DFT results

Calculations on Rh3Ag/Rh(111) at +2% strain, 200 °C with RPBE yield a d-band centre position E$_d$ of -1.57 eV and an energy change of the most favourable swap with the second atomic layer of 1.10 eV.
With r2SCAN, we obtain for Na$_3$Li(CO$_3$)$_2$ (space group C2/m) a hydrogenic donor ionization energy E$_D$ of 221.38 meV, a donor Bohr radius of 4.1 Å and an ε$_{static}$ (point-charge screening) of 9.5.